Calculated properties

According to HSE06 hybrid DFT, Zr-site Co in m-zirconia (-2 charge state, S = 3/2, symmetry close to C1) has a net spin on all the Co atoms of 2.77 electrons, a net spin on all the O atoms of 0.21 electrons and a net spin on all the Zr atoms of 0.02 electrons.